Ag substituting for Pd (next to 6 Au, 2 Cr and 4 Pd) in CrPd3Au2 (space group P2/m) (1 in 12) was studied in vdW-DF2 (remark: doubtful: it includes the strain energy of another functional's geometry), where its ΔE_sub equals 0.11 eV.
The Y_Sr defect in Sr2AuBiO6 (space group C2/m, No. 12) (1 in 10) was studied in PBEsol, where its ΔE_sub equals -1.59 eV.
Within PET-OMat-S (machine-learned potential), the Te_I defect in AlICl6 (space group P2_1, No. 4) (1 in 6) (remark: doubtful: it includes the strain energy of another functional's geometry) is found to have a ΔE_sub of -0.87 eV.
Within HSE06, the Cd_Sn defect in Pd5SnGe (space group P4/mmm, No. 123) (1 in 4) is found to have a ΔE_sub of 0.81 eV.
K at the Rb position (8-fold site) in rhombohedral Rb4CdCl6 (space group R-3c) (1 in 16) was studied in r2SCAN+SOC (remark: doubtful: it includes the strain energy of another functional's geometry), where its ΔE_sub equals 0.10 eV.
Within PBEsol, the Ga_Al defect (site 2 of 4) in In2Al4As5Sb (space group P3m1, No. 156) (1 in 16) is found to have a ΔE_sub of 0.30 eV.
Within r2SCAN+rVV10, P substituting for S (6-fold site) in Bi3TeS2 (space group P-3m1) (1 in 12) is found to have a ΔE_sub of 1.36 eV.
Within HSE06, the Br_S defect in PdBiS (space group P2_13, No. 198) (1 in 8) is found to have a ΔE_sub of 0.17 eV.